Crystal; System; Theory; Remark; Relative energy (polar Pca2_1 film = 0) [meV per formula unit]
gadolinium-doped Hf0.5Zr0.5O2 in the polar Pca2_1 phase, Gd on 6.25% of cation sites with compensating V_O on 1.56% of O sites; epitaxially strained to the (001) plane of the polar phase at +1% biaxial strain, in its own lowest-energy orientation, single Hf15Zr15Gd2O63 SQS; r²SCAN; not checked against measurements; -5.4
O-deficient, Al-doped monoclinic HfO2 (P21/c), 6.25% of cation sites holding Al and 1.56% of O sites empty for charge neutrality; epitaxially strained to the (001) plane of the polar phase at 0% biaxial strain, in its own lowest-energy orientation, single Hf30Al2O63 SQS; r²SCAN; not checked against measurements; -43.8
strontium-doped ZrO2 in the polar Pca2_1 phase, Sr on 3.12% of cation sites with compensating V_O on 1.56% of O sites; epitaxially strained to the (111) plane of the polar phase at -2% biaxial strain, in its own lowest-energy orientation, single Zr31SrO63 SQS; LDA; not checked against measurements; 0.0
gadolinium-doped ZrO2 in the polar Pca2_1 phase, Gd on 6.25% of cation sites with compensating V_O on 1.56% of O sites; epitaxially strained to the (111) plane of the polar phase at +1% biaxial strain, in its own lowest-energy orientation, single Zr30Gd2O63 SQS; LDA; not checked against measurements; 0.0
monoclinic (P21/c) Hf0.5Zr0.5O2; clamped to the polar phase's (001) plane at +1% biaxial strain, in its own lowest orientation, one quasi-random Hf16Zr16O64 cell; PBEsol; not checked against measurements; -54.8
antipolar orthorhombic (Pbca) Hf0.5Zr0.5O2 with Sc on 6.25% of the cation sites and compensating vacancies on 1.56% of the O sites; clamped to the polar phase's (001) plane at -1% biaxial strain, in its own lowest orientation, one quasi-random Hf15Zr15Sc2O63 cell; PBEsol; not checked against measurements; -15.8
tetragonal (P42/nmc) HfO2; clamped to the polar phase's (011) plane at -1% biaxial strain, in its own lowest orientation; HSE06 on r²SCAN+rVV10 geometries; "the same calculation in r2SCAN+rVV10 missed its lab check; the tetragonal cell is distorted, and is tetragonal only on average"; 51.0
magnesium-doped ZrO2 in the polar Pca2_1 phase, Mg on 3.12% of cation sites with compensating V_O on 1.56% of O sites; epitaxially strained to the (001) plane of the polar phase at 0% biaxial strain, in its own lowest-energy orientation, single Zr31MgO63 SQS; r²SCAN+rVV10; not checked against measurements; 0.0
aluminum-doped ZrO2 in the polar Pca2_1 phase, Al on 6.25% of cation sites with compensating V_O on 1.56% of O sites; epitaxially strained to the (001) plane of the polar phase at +1% biaxial strain, in its own lowest-energy orientation, single Zr30Al2O63 SQS; r²SCAN+rVV10; not checked against measurements; -4.4
monoclinic (P21/c) HfO2 with Ti on 6.25% of the cation sites; clamped to the polar phase's (111) plane at +2% biaxial strain, in its own lowest orientation, one quasi-random Hf30Ti2O64 cell; HSE06 on r²SCAN+rVV10 geometries; not checked against measurements; -0.3
germanium-doped ZrO2, monoclinic P21/c polymorph, 6.25% cation-site doping; epitaxially strained to the (111) plane of the polar phase at -2% biaxial strain, in its own lowest-energy orientation, single Zr30Ge2O64 SQS; r²SCAN; "not checked against measurements; the monoclinic phase is strongly distorted"; -36.0
titanium-doped Hf0.5Zr0.5O2 in the polar Pca2_1 phase, Ti on 6.25% of cation sites; epitaxially strained to the (001) plane of the polar phase at +2% biaxial strain, in its own lowest-energy orientation, single Hf15Zr15Ti2O64 SQS; LDA; not checked against measurements; -11.1
yttrium-doped Hf0.5Zr0.5O2 in the polar Pca2_1 phase, Y on 6.25% of cation sites with compensating V_O on 1.56% of O sites; epitaxially strained to the (111) plane of the polar phase at -2% biaxial strain, in its own lowest-energy orientation, single Hf15Zr15Y2O63 SQS; PBEsol; not checked against measurements; -0.6
P42/nmc tetragonal Hf0.5Zr0.5O2, Mg on 3.12% of cation sites, compensating O vacancies on 1.56% of O sites; epitaxially strained to the (001) plane of the polar phase at -1% biaxial strain, in its own lowest-energy orientation, single Zr16Hf15MgO63 SQS; r²SCAN; the same calculation in r2SCAN+rVV10 missed its lab check; 42.4
cerium-doped HfO2, monoclinic P21/c polymorph, 6.25% cation-site doping; epitaxially strained to the (111) plane of the polar phase at -2% biaxial strain, in its own lowest-energy orientation, single Hf30Ce2O64 SQS; r²SCAN+rVV10; "not checked against measurements; the monoclinic phase is strongly distorted"; 17.5
monoclinic (P21/c) ZrO2; clamped to the polar phase's (001) plane at -3% biaxial strain, in its own lowest orientation; PBEsol; not checked against measurements; -42.8
antipolar Pbca-Hf0.5Zr0.5O2 with 6.25% of the host cations replaced by germanium; epitaxially strained to the (111) plane of the polar phase at -2% biaxial strain, in its own lowest-energy orientation, single Hf15Zr15Ge2O64 SQS; r²SCAN+rVV10; not checked against measurements; -12.1
P42/nmc tetragonal ZrO2, Ca on 3.12% of cation sites, compensating O vacancies on 1.56% of O sites; epitaxially strained to the (111) plane of the polar phase at -2% biaxial strain, in its own lowest-energy orientation, single Zr31CaO63 SQS; HSE06 on r²SCAN+rVV10 geometries; the same calculation in r2SCAN+rVV10 missed its lab check; -2.9
tetragonal (P42/nmc) ZrO2 with Ba on 3.12% of the cation sites and compensating vacancies on 1.56% of the O sites; clamped to the polar phase's (111) plane at -1% biaxial strain, in its own lowest orientation, one quasi-random Zr31BaO63 cell; HSE06 on r²SCAN+rVV10 geometries; the same calculation in r2SCAN+rVV10 missed its lab check; 19.3
vacancy-compensated Ba-doped HfO2 in the antipolar Pbca structure, 3.12% Ba on cation sites, 1.56% V_O on O sites; epitaxially strained to the (001) plane of the polar phase at -2% biaxial strain, in its own lowest-energy orientation, single Hf31BaO63 SQS; r²SCAN; not checked against measurements; -46.1
calcium-doped Hf0.5Zr0.5O2 in the polar Pca2_1 phase, Ca on 3.12% of cation sites with compensating V_O on 1.56% of O sites; epitaxially strained to the (001) plane of the polar phase at -3% biaxial strain, in its own lowest-energy orientation, single Zr16Hf15CaO63 SQS; LDA; not checked against measurements; -62.3
titanium-doped ZrO2, monoclinic P21/c polymorph, 6.25% cation-site doping; epitaxially strained to the (111) plane of the polar phase at -1% biaxial strain, in its own lowest-energy orientation, single Zr30Ti2O64 SQS; r²SCAN+rVV10; "not checked against measurements; the monoclinic phase is strongly distorted"; 14.0
antipolar Pbca-ZrO2 with 6.25% of the host cations replaced by cerium; epitaxially strained to the (001) plane of the polar phase at 0% biaxial strain, in its own lowest-energy orientation, single Zr30Ce2O64 SQS; HSE06 on r²SCAN+rVV10 geometries; not checked against measurements; -2.1
gallium-doped Hf0.5Zr0.5O2 in the polar Pca2_1 phase, Ga on 6.25% of cation sites with compensating V_O on 1.56% of O sites; epitaxially strained to the (001) plane of the polar phase at 0% biaxial strain, in its own lowest-energy orientation, single Hf15Zr15Ga2O63 SQS; r²SCAN+rVV10; not checked against measurements; 0.0
silicon-doped ZrO2, monoclinic P21/c polymorph, 6.25% cation-site doping; epitaxially strained to the (001) plane of the polar phase at -2% biaxial strain, in its own lowest-energy orientation, single Zr30Si2O64 SQS; r²SCAN+rVV10; "not checked against measurements; the monoclinic phase is strongly distorted"; -26.1
vacancy-compensated La-doped Hf0.5Zr0.5O2 in the antipolar Pbca structure, 6.25% La on cation sites, 1.56% V_O on O sites; epitaxially strained to the (111) plane of the polar phase at +1% biaxial strain, in its own lowest-energy orientation, single Hf15Zr15La2O63 SQS; PBEsol; not checked against measurements; -8.1
silicon-doped HfO2, monoclinic P21/c polymorph, 6.25% cation-site doping; epitaxially strained to the (111) plane of the polar phase at -1% biaxial strain, in its own lowest-energy orientation, single Hf30Si2O64 SQS; r²SCAN+rVV10; "not checked against measurements; the monoclinic phase is strongly distorted"; -10.2
strontium-doped HfO2 in the polar Pca2_1 phase, Sr on 3.12% of cation sites with compensating V_O on 1.56% of O sites; epitaxially strained to the (111) plane of the polar phase at +2% biaxial strain, in its own lowest-energy orientation, single Hf31SrO63 SQS; LDA; not checked against measurements; 0.0
P42/nmc tetragonal HfO2, Ca on 3.12% of cation sites, compensating O vacancies on 1.56% of O sites; epitaxially strained to the (001) plane of the polar phase at -3% biaxial strain, in its own lowest-energy orientation, single Hf31CaO63 SQS; HSE06 on r²SCAN+rVV10 geometries; the same calculation in r2SCAN+rVV10 missed its lab check; 19.0
scandium-doped ZrO2 in the polar Pca2_1 phase, Sc on 6.25% of cation sites with compensating V_O on 1.56% of O sites; epitaxially strained to the (001) plane of the polar phase at -1% biaxial strain, in its own lowest-energy orientation, single Zr30Sc2O63 SQS; r²SCAN; not checked against measurements; 0.0
monoclinic (P21/c) HfO2 with Mg on 3.12% of the cation sites and compensating vacancies on 1.56% of the O sites; clamped to the polar phase's (001) plane at -2% biaxial strain, in its own lowest orientation, one quasi-random Hf31MgO63 cell; r²SCAN; not checked against measurements; -49.5